transition-state theory on r2SCAN+rVV10 run on non-crystalline Si4O5N2, one CO molecule (remark: not checked against measurements; a learned potential made the glass; for the intact gas, which may also react with the glass; uncertain by an order of magnitude or more; a real film may be far more permeable) finished: log₁₀[P/(mol m⁻¹ s⁻¹ Pa⁻¹)] for the dilute gas at 25 °C, 5-cell median = -42.4, log₁₀[P/(mol m⁻¹ s⁻¹ Pa⁻¹)] for the dilute gas at 200 °C, 5-cell median = -32.5, log₁₀[P/(mol m⁻¹ s⁻¹ Pa⁻¹)] for the dilute gas at 400 °C, 5-cell median = -27.4, log₁₀[P/(mol m⁻¹ s⁻¹ Pa⁻¹)] for the dilute gas at 900 °C, 5-cell median = -22.1
ωB97M-V without VV10//ωB97X-D3(BJ) run on gaseous MoO2Cl(NEtMe), name: chloro(ethylmethylamido)dioxomolybdenum (remark: not checked against measurements) finished: static electronic polarizability (α_xx + α_yy + α_zz)/3 = 15.9 Å3
r2SCAN+rVV10 run on antipolar Pbca-ZrO2 with 6.25% of the host cations replaced by gallium and 6.25% by tantalum, stress-free, Zr28Ga2Ta2O64 SQS supercell, one configuration (remark: not checked against measurements) finished: energy referenced to the polar Pca21 structure = 3.2 meV per formula unit
DD-PBE0 on HSE06 geometries run on α-quartz silica, B_i center, charge +2, spin 1/2, about C1 symmetry, nucleus: B with 3 O at 1.48 to 1.54 Å and 1 Si at 2.33 Å, part of the defect and with the most spin (remark: this charge is never the stable one) finished: isotropic ¹¹B hyperfine coupling constant = 671 MHz, dipolar hyperfine coupling T of ¹¹B (A∥ = a_iso + 2T) = 42.7 MHz, ¹¹B nuclear quadrupole coupling eQV_zz/h = -1.98 MHz, N↑ − N↓ in the atom's Voronoi cell = 0.739 electrons
r2SCAN+rVV10 run on bare ruthenium(0001), reaction Hf(NO3)4 → HfN4O12* (with its ring open) at a full inhibitor layer of butanethiol (bound by BuSH → C4H9S* + ½ H2; 5.7 per nm²), 1.57 nm² surface unit cell (remark: not checked against measurements; an unconfirmed saddle; the adsorbed precursor is ionized, so this holds only at about one per cell; the inhibitors move aside, over an unknown barrier) finished: barrier height measured from the adsorbed state = 2.38 eV
rev-vdW-DF2 run on CNH* → CN* + H* on Co/Si-terminated CoSi2(110) (remark: this method missed its lab check) finished: forward activation barrier from the adsorbed reactant = 0.78 eV
B2GP-PLYP-D3(BJ)//ωB97X-D3(BJ) run on gas-phase dissociative electron attachment e⁻ + SeHPh → SeH + Ph⁻ (remark: not checked against measurements) finished: thermochemical reaction threshold ΔE(0 K) = 2.13 eV
LAK on r2SCAN geometries run on amorphous GaZnO_x (Ga/Zn = 2/1), Ga atom (neighbours O at 1.77, 1.83 and 1.83 Å; H at 1.73 Å; nearest metal Zn at 2.73 Å; 1.73 Å from the defect) at an O vacancy holding two H (charge +1; as two H on metals; the missing O was bonded to 2 Ga and 1 Zn; nearest metals Zn at 1.8 Å, Ga at 1.9 Å, Ga at 2.2 Å, Ga at 3.0 Å and Ga at 3.3 Å) (remark: a learned potential made the glass; the structure isn't a minimum in HSE06; this form is never the stable one in HSE06) finished: s-projected atomic spin population (PAW sphere) = -0.002 electrons, spin-up minus spin-down p occupancy of the atom's PAW sphere = 0.021 electrons, on-site d spin population (PAW sphere) = 0.021 electrons
ωB97M(2)//PBE0-D3(BJ) run on gas-phase reaction TiCl3(NMe2) → TiCl3 + NMe2 (remark: not checked against measurements) finished: enthalpy of bond dissociation at 298 K = 316.2 kJ/mol
HSE06 run on monoclinic hafnium oxide [P21/c], v_O-v_O, charge -3, spin 1/2, on the O site with 4 Hf at a mean 2.20 Å and the O site with 4 Hf at a mean 2.20 Å, about Ci symmetry, nucleus: Hf with 5 O at 2.09 to 2.38 Å, 3.17 Å from the atom with the most spin, mean of 2 alike finished: N↑ − N↓ in the atom's Voronoi cell = 0.116 electrons, s-projected spin magnetization within the atom's PAW sphere = 0.002 electrons, site-projected net spin of p character (PAW sphere) = 0.002 electrons, integrated d spin density inside the atomic PAW sphere = 0.066 electrons
rev-vdW-DF2 run on NH2NH adsorbed on (CH3)3CN-precovered Mo(110) with 1.7 (CH3)3CN per nm², 1.75 nm² surface supercell finished: nearest-neighbour N_ads–Mo_surf distance = 2.15 Å, internal N-H bond length of the adsorbate = 1.03 Å, d(N–N) in the adsorbate = 1.46 Å
r²SCAN run on amorphous GaZnO_x (Ga/Zn = 1/2), O vacancy holding one H (charge +1) (remark: not checked against measurements; a learned potential made the glass; without the cell's charged background, about 0.2 eV higher per unit of positive charge; with the core hole its sign may differ; some sites include a lasting rearrangement of the glass) finished: initial-state O 1s core-level shift (CLS) in binding energy versus the same atoms in the pristine host, averaged first over O within a 4 Å radius of the defect and then over 5 defect sites = -0.03 eV, initial-state ΔE_B(O 1s) (mean for the defect's O neighbors within 4 Å, referenced to the same atoms in the defect-free cell, lowest of 5 sites) = -0.22 eV, initial-state O 1s binding energy shift (averaged over O atoms within 4 Å of the defect, relative to the same atoms in the defect-free structure, maximum of 5 sites) = 0.14 eV
HSE06 ΔSCF on r2SCAN+rVV10 geometries run on GaN(0001), with H on three in four of the top Ga atoms (remark: its lab check passed, but had no case like this; the slab has an unscreened polarization field; its calibration, in a metal, may not carry over) finished: BE(Ga 2p3/2) relative to E_vac for interior atoms ~4 Å beneath the surface (single-line experimental calibration) = 1122.87 eV
LAK ΔSCF on r2SCAN geometries run on amorphous In-Ga-Zn-O (In:Ga:Zn = 1:1:4), In atom (neighbours O at 2.10, 2.13, 2.13, 2.17 and 2.19 Å; nearest metal Ga at 2.98 Å; 2.29 Å from the defect) at an O vacancy (charge +2; the missing O was bonded to 1 In, 1 Ga and 1 Zn; nearest metals In at 2.3 Å, Zn at 2.5 Å, Ga at 2.7 Å, In at 3.4 Å and In at 3.5 Å) (remark: not checked against measurements; a learned potential made the glass; without the cell's charged background, about 0.2 eV higher per unit of positive charge) finished: ΔBE(In 3d) relative to the In mean in the defect-free film = 0.33 eV
r2SCAN + spin-orbit coupling run on Hf2Ni3Si4 [Cmce], r2SCAN cell and atomic positions, with b > c > a finished: ballistic conductance per unit area across the (111) plane = 0.418 ×10¹⁵ S/m²
ωB97M-V//ωB97X-D3(BJ) run on gas-phase ion-pair formation e⁻ + borazine → H5B3N3⁺ (SMILES [B]1NBNBN1) + H⁻ + e⁻ (remark: not checked against measurements) finished: thermochemical reaction threshold ΔE(0 K) = 10.45 eV